Calculations on ordered Ba₀.₁₂₅Sr₀.₁₂₅Ca₀.₇₅Se [Imm2, #44] with SOGGA yield a conduction-band effective mass of 0.38 m0.